Computed values

Task: estimate the ωB97M-V/SMD//B3LYP-D4 result for the first transition state in the aqueous cleavage of the Ta-N bond of TaO(OH)2-NHTaO(OH)2 (a cluster model of the oxidised surface of a nitride of Ta) by HCl (3 further explicit waters, etchant at 1 mol/L, its parts already together, a path on which the metal first binds the new group; at this point: Ta-Cl forms).
Answer: WBI of the Ta–N bond to the leaving group 0.60, IAO atomic charge at the Ta centre 1.89 e, charge of the departing N atom in the intrinsic atomic orbital basis -0.95 e and Wiberg bond order (WBO) of the forming tantalum–chlorine bond 0.13